First-principles data

We ran RPBE on CdI2-type VCl2 (remark: it relaxed far from the starting structure) and found that its spin magnetic moment of V is 2.42 μ_B.
When YTe3 (#63) is calculated with r²SCAN, the length of lattice vector a is 4.301 Å, the unit-cell parameter b is 26.315 Å and the unit-cell parameter c is 4.372 Å.